Compound, System, Method, Remark, Result
α-cristobalite SiO2(101) slab with 4.9 single Si–OH groups per square nanometer of surface, "reaction O-Hf(OiPr)3* → O-Hf(OH)(OiPr)2* + MeCH=CH2 (alkene elimination; following O-H* + Hf(OiPr)4 → O-Hf(OiPr)3* + iPrOH; the grafted Hf is bonded to one O and one OH of the surface), in-plane supercell area of 1.63 nm²", transition-state theory on HSE06-D3(BJ)//r2SCAN+rVV10, not checked against measurements, log10 of the first-order rate constant for barrier crossing in 1/s at 100 °C -9.8; log10 of the first-order rate constant for barrier crossing in 1/s at 200 °C -5.1; log10 of the first-order rate constant for barrier crossing in 1/s at 300 °C -2.0; log10 of the first-order rate constant for barrier crossing in 1/s at 400 °C 0.2
(110)-oriented silicon in which every top surface atom carries one H atom, "etch step (*Si)(*SiH)2SiF + HF(g) + NH3(g) → (*SiH)2SiF2 + *SiH + NH3(g) (HF breaking the Si-Si back bond, with NH3 as the proton's relay), simulation cell of 1.25 nm²", transition-state theory on rev-vdW-DF2//r2SCAN+rVV10, r2SCAN+rVV10 missed its lab check on barriers; the saddle may be that of another motion, base-10 logarithm of the first-order rate constant in s⁻¹ for reaction of the adsorbed reactant at 25 °C -10.1; base-10 logarithm of the first-order rate constant in s⁻¹ for reaction of the adsorbed reactant at 250 °C -1.1; base-10 logarithm of the first-order rate constant in s⁻¹ for reaction of the adsorbed reactant at 600 °C 3.5